We ran PBEsol on HSE06 geometries on Tc on Hf's site in monoclinic HfO2 [P21/c] (charge -2, spin 1/2, about C1 symmetry, nucleus: O with 3 Hf at 2.10 to 2.19 Å and 1 Tc at 2.33 Å, 2.33 Å from the atom with the most spin) and found that its ¹⁷O isotropic hyperfine coupling constant is -9.74 MHz, its anisotropic part b of the ¹⁷O hyperfine interaction (A∥ = a$_{iso}$ + 2b) is -1.84 MHz, its ¹⁷O quadrupole coupling constant is -1.24 MHz and its spin-up minus spin-down electron count in the atom's Voronoi cell is 0.012 electrons.

When a titanium–lanthanum defect pair (TiHf–LaZr) in HZO [Pc] (polar orthorhombic phase, Hf and Zr in alternate (001) planes, charge 0, spin 1/2, about C1 symmetry, nucleus: O with 2 Zr at 2.04 to 2.17 Å and 1 Hf at 2.13 Å, 2.71 Å from the atom with the most spin) is calculated with HSE06 (remark: a lower, rearranged state exists), the ¹⁷O isotropic hyperfine coupling constant is -2.24 MHz, the anisotropic part b of the ¹⁷O hyperfine interaction (A∥ = a$_{iso}$ + 2b) is -3.34 MHz, the ¹⁷O quadrupole coupling constant is 1.54 MHz, the EFG asymmetry parameter η is 0.70, the spin-up minus spin-down electron count in the atom's Voronoi cell is 0.017 electrons and the PAW-sphere p spin population of the atom is 0.016 electrons.

We ran HSE06 on a vacancy–titanium defect pair (VO–TiZr) in monoclinic zirconia (charge +1, spin 1/2, on the O site with 3 Zr at a mean 2.09 Å, about C1 symmetry, nucleus: O with 1 Ti at 2.02 Å and 3 Zr at 2.15 to 2.27 Å, 2.02 Å from the atom with the most spin) and found that its ¹⁷O isotropic hyperfine coupling constant is -0.22 MHz, its anisotropic part b of the ¹⁷O hyperfine interaction (A∥ = a$_{iso}$ + 2b) is -3.05 MHz, its ¹⁷O quadrupole coupling constant is -0.75 MHz, its EFG asymmetry parameter η is 0.66, its spin-up minus spin-down electron count in the atom's Voronoi cell is 0.017 electrons and its PAW-sphere p spin population of the atom is 0.004 electrons.

When a nitrogen–germanium defect pair (NO–GeAl) in sapphire (alumina) (charge -1, spin 1/2, about C1 symmetry, nucleus: O with 3 Al at 1.81 to 1.94 Å and 1 Ge at 2.20 Å, 2.2 Å from the atom with the most spin) is calculated with DD-PBE0 on HSE06 geometries (remark: this charge is never the stable one), the ¹⁷O isotropic hyperfine coupling constant is -48.2 MHz, the anisotropic part b of the ¹⁷O hyperfine interaction (A∥ = a$_{iso}$ + 2b) is -8.58 MHz, the ¹⁷O quadrupole coupling constant is 2.15 MHz and the spin-up minus spin-down electron count in the atom's Voronoi cell is 0.054 electrons.

When gallium-site palladium (PdGa) in monoclinic gallium oxide (charge 0, spin 1/2, on the Ga site with 6 O at a mean 2.00 Å, about C1 symmetry, nucleus: O with 3 Ga at 1.85 to 2.02 Å and 1 Pd at 2.23 Å, 2.23 Å from the atom with the most spin) is calculated with PBEsol on HSE06 geometries, the ¹⁷O isotropic hyperfine coupling constant is -70.5 MHz, the anisotropic part b of the ¹⁷O hyperfine interaction (A∥ = a$_{iso}$ + 2b) is -20.7 MHz, the ¹⁷O quadrupole coupling constant is -2.37 MHz and the spin-up minus spin-down electron count in the atom's Voronoi cell is 0.132 electrons.

We ran DD-PBE0 on HSE06 geometries on titanium-site chromium (CrTi) in tetragonal strontium titanate (charge -1, spin 3/2, about C1 symmetry, nucleus: O with 2 Ti at 1.89 to 2.03 Å and 3 Sr at 2.71 to 2.78 Å, 4.31 Å from the atom with the most spin, mean of 2 alike) (remark: some of the distortion may be the host's own; its structure isn't quite that of the measured centre) and found that its ¹⁷O isotropic hyperfine coupling constant is -0.07 MHz, its anisotropic part b of the ¹⁷O hyperfine interaction (A∥ = a$_{iso}$ + 2b) is -0.24 MHz, its ¹⁷O quadrupole coupling constant is -1.00 MHz and its spin-up minus spin-down electron count in the atom's Voronoi cell is 0.002 electrons.

When N on O's site next to N on O's site in rutile SnO2 [P42/mnm] (charge 0, spin 1, about C2h symmetry, nucleus: O with 3 Sn at 2.06 to 2.08 Å, 2.92 Å from the atom with the most spin, mean of 4 alike) is calculated with DD-PBE0 on HSE06 geometries, the ¹⁷O isotropic hyperfine coupling constant is -1.58 MHz, the anisotropic part b of the ¹⁷O hyperfine interaction (A∥ = a$_{iso}$ + 2b) is -1.79 MHz, the ¹⁷O quadrupole coupling constant is 6.32 MHz and the spin-up minus spin-down electron count in the atom's Voronoi cell is 0.020 electrons.

When a zirconium–zirconium defect pair (ZrY–ZrY) in cubic yttrium oxide (charge -1, spin 1/2, on the Y site with 6 O at a mean 2.28 Å and the Y site with 6 O at a mean 2.28 Å, about C1 symmetry, nucleus: O with 1 Zr at 2.16 Å and 3 Y at 2.25 to 2.32 Å, 2.16 Å from the atom with the most spin) is calculated with HSE06, the ¹⁷O isotropic hyperfine coupling constant is -6.58 MHz, the anisotropic part b of the ¹⁷O hyperfine interaction (A∥ = a$_{iso}$ + 2b) is -3.65 MHz, the ¹⁷O quadrupole coupling constant is -0.83 MHz, the EFG asymmetry parameter η is 0.62, the spin-up minus spin-down electron count in the atom's Voronoi cell is 0.058 electrons and the spin-up minus spin-down s occupation in the atom's PAW sphere is 0.001 electrons.